Simulation summary

According to SG4, FrRb₂Br₃(10-10) surface (P-3m1) (17.1 Å film) has an ionization energy of 4.67 eV.
According to DFT-HSE06, YPt₂Pd₃ (R-3m) (remark: doubtful: it includes the strain energy of another functional's geometry) has a formation enthalpy of -0.74 eV atom⁻¹.
According to MACE-MPA-0 (machine-learned potential), Pt₃Ni₂Au(110) surface (P4/mmm) (5.8 Å film) has a surface formation energy of 1.71 J/m^2.
According to DFT-PBEsol, TaNb₂Mo₉ (Immm) has a volume of 15.8 Å3/atom.
At the optPBE-vdW level, CuSn₂As₃(010) surface (Cc) (18.7 Å film) (remark: doubtful: it includes the strain energy of another functional's geometry) shows a surface formation energy of 0.68 J/m^2.
According to DFT-r2SCAN, neutral antisite hafnium on the tin sublattice in HfSn₂SiO₈ (Immm) (24-atom cell, from the pure elements) (remark: doubtful) has a formation enthalpy of -5.82 eV.
According to r2SCAN-L, a neutral C interstitial in ScRh4Ga3 (Pmmm) (32-atom cell, from the pure elements) (remark: doubtful: it includes the strain energy of another functional's geometry) has a formation enthalpy of 3.52 eV.
At the DFT-r2SCAN level, NiCu₄(110) surface (I4/m) (7.9 Å film) shows a surface formation energy of 2.01 J/m^2.
At the DFT (LDA) level, the neutral oxygen vacancy in Sc₄CNO₂ (I4/mmm) (40-atom cell, from the pure elements) (remark: doubtful: it includes the strain energy of another functional's geometry) shows a formation enthalpy of 7.22 eV.
According to TM, HfNiP (Pnma) has a DOS within ~0.4 eV of EF of 0.491 states/eV per atom.
At the r2SCAN+D3(BJ)-ATM level, substitutional arsenic on the tellurium site in InGaSTe (P-6m2) (1 in 8) (remark: doubtful) shows a total magnetization of the cell of 0.000 μ_B and a largest atomic spin magnetic moment of 0.000 μ_B.
According to r2SCAN+rVV10, Pb substituting for Ga in Ca3Ga2P4 (C2/c) (12.5% Pb) has a total magnetization of the cell of 1 μ_B and a largest atomic spin magnetic moment of 0.117 μ_B.
At the BEEF-vdW level, Mg₂Zn₃Ga₄(110) surface (Fmmm) (4.4 Å film) (remark: doubtful: the cells may differ in a second way, such as a distortion that only some of them made, so their differences needn't come from the stated change) shows an E_vac − EF of 4.23 eV.
At the DFT-PBEsol level, substitutional lead on the indium site (6-fold site) in In₂BiSe₄ (Imma) (1 in 8) shows a substitutional energy of -0.13 eV.
At the BEEF-vdW level, Sc₅SnBi₄(110) surface (I4/m) (13.2 Å film) shows an E_vac − EF of 4.53 eV.
At the DFT (LDA) level, substitutional zinc on the lithium site in Li₂CuAsS₄ (I-42m) (1 in 8) (remark: doubtful: it includes the strain energy of another functional's geometry) shows a substitutional energy of 1.13 eV.